Simulation summary

r2SCAN run on InGaZnO4 in the amorphous state, O atom (of a hydroxyl; neighbours Zn at 1.98 Å (which has 4 O), In at 2.20 Å (6 O), In at 2.46 Å (6 O); H at 0.980 Å; 0.98 Å from the defect) at interstitial H (charge +1; as a hydroxyl; nearest metals Zn at 2.4 Å, In at 2.7 Å, In at 2.9 Å, Zn at 2.9 Å and In at 2.9 Å) (remark: such values missed their lab check; a learned potential made the glass; includes a lasting rearrangement of the glass) finished: electric quadrupole coupling constant C_Q of the O-17 nucleus = -5.97 MHz, asymmetry parameter of the nuclear quadrupole interaction = 0.27